LuScN2 (P3m1, no. 156); PET-OMat-S (machine-learned potential); ΔH_f: -1.9 eV per atom
La2GaSi2 (Immm, no. 71); PET-MAD-S 1.6 (machine-learned potential); ΔH_f: -0.7 eV per atom
Ca6ZrO8 (Fm-3m, no. 225); HSE06+BSE; ground-state direct-exciton binding energy: 0.945 eV; first bright exciton energy E_X: 4.891 eV; index of refraction at 589 nm (excitons included): 1.905
stannite-type Cu2CdSiTe4, +1.5% biaxial strain in the (001) plane; HSE06; cell parameter a: 6.257 Å; length of lattice vector c: 11.69 Å; calculated density: 5.648 g cm⁻³; average nearest-neighbor distance ⟨d_NN⟩: 2.600 Å; minimum distance from Si to its nearest neighbors: 2.544 Å; first-shell Si bond distance (max.): 2.544 Å; vs experiment: unstrained Cu2CdSiTe4 (stannite, I-42m): density = 5.86 g/cm³ (300 K, X-ray); unstrained Cu2CdSiTe4 (tetragonal, I-42m): a = 6.12, c = 11.79 Å
Y2O3 (C2/m, no. 12); PBEsol; ω_max(Γ) of the simulation cell: 594.3 cm^-1
CdMg4S2Se3 (R3m, no. 160); PBEsol; ΔH_f: -1.1 eV per atom
In2SnF4 (I4/mmm, no. 139); rVV10; calculated E_gap: 1.1 eV
TaV3Ga4 (Cm, no. 8); HSE06; calculated E_gap: 0.0 eV